First-principles data

crystal & symmetry & functional & density of electronic states g(E) within roughly 0.4 eV on either side of the Fermi level [states/eV per atom] \\
\hline
LaRh4Ge2 & P42/mnm & BEEF-vdW & 0.724 \\